Simulation summary

* B on Si's site with added H near the SiO₂/Si(001) interface, model 3, located in Si, interface 1 at a distance of 7.7 Å: TASK (remark: one site in one model; one charge is only metastable; the same calculation in HSE06 missed its lab check) transition level above valence band of Si (0/-1) 1.12 eV